Simulation summary

r²SCAN+rVV10 run on BaBi4O6Cl2 (I4/mmm, no. 139) finished: interband part of Im ε(ω) at a photon energy of 0.5 eV = 0.01, interband part of Im ε(ω) at a photon energy of 0.75 eV = 0.62, interband part of Im ε(ω) at a photon energy of 1 eV = 1.1, interband part of Im ε(ω) at a photon energy of 1.25 eV = 1.1, interband part of Im ε(ω) at a photon energy of 1.5 eV = 0.94, interband part of Im ε(ω) at a photon energy of 2 eV = 1.2